Computed values

| Crystal | Symmetry | Functional | Calculated band gap [eV] |
|---|---|---|---|
| MnFe3CoNi | Amm2 | DFT-PBEsol | 0.00 |